Computed values

Within r²SCAN, fcc Rh(111) with 8.0 N atoms per nm², deposited at random and annealed (mean of 2 samples, 100 Å² surface cell) is found to have an avg. Rh-N bond length, deposit–substrate of 1.89 Å.